## Σ41 (540)[001] symmetric tilt grain boundary in fcc Ag
RPBE results
remark: the same calculation in r2SCAN missed its lab check; a lower structure may exist; may depend on the cell's size
grain boundary formation energy: 0.267 J m⁻²

## the Σ13 (510)[001] symmetric tilt grain boundary in diamond-cubic Ge
HSE results
remark: not checked against measurements; may depend on the cell's size
grain boundary formation energy: 0.616 J m⁻²

## asymmetric 27.8° grain boundary (2 -8 7)/(-10 4 1) (Σ13) in fcc Cu
GGA-PBEsol results
remark: not checked against measurements; sensitive to the k-points
GBE: 0.85 J m⁻²

## asymmetric 45.0° grain boundary (4 -4 1)/(-1 -14 10) (Σ99) in bcc Mo
RPBE results
remark: not checked against measurements
GBE: 1.99 J m⁻²